Crystal	Space group	System	Functional	Remark	Lowest eigenvalue of the elastic dipole tensor in charge state +1, with the Fermi level at the VBM (positive for lattice expansion) [eV]	Intermediate principal component of the defect elastic dipole in charge state +1, Fermi energy at the valence-band maximum, positive for a defect that expands the host [eV]	P<sub>1</sub> in the +1 charge state for E<sub>F</sub> = E<sub>v</sub> (elastic dipole principal values ordered P<sub>1</sub> ≥ P<sub>2</sub> ≥ P<sub>3</sub>, positive for dilatation of the crystal) [eV]
alpha-Al2O3	R-3c	La on Al's site next to Si on Al's site, in its lowest form at each charge	DFT (r2SCAN)	not checked against measurements	20.0	26.6	26.6